Simulation summary

Task: estimate the DFT-LDA result for GeO$_{8}$Si$_{2}$Sn in No. 1.
Answer: m$_{e}$* 0.65 m_e